Calculated properties

compound, system, functional, remark, "stable defect charge at EF − EV = 0, with EV that of a-In2O3 [e]", most stable charge state when EF lies at the CBM of a-In2O3 [e]
V_O+NH near the interface of amorphous HfO2 on amorphous In2O3, "depth in a-In2O3 = 6.5 Å, relative to interface 1", DFT-r2SCAN, one site in one model; shallow levels aren't counted; the passivant doesn't stay bonded at the defect, 2, 0.00